Simulation summary

MACE-MPA-0 (machine-learned potential) predicts that Sc2SbAs (R-3m) has a lowest ω_opt(Γ) (< 0 if imaginary) of 128.4 cm-1.
DD-r²SCANH predicts that CaMnTeSO8 (P3m1) has a maximum spin magnetic moment on a single atom of 4.630 μB.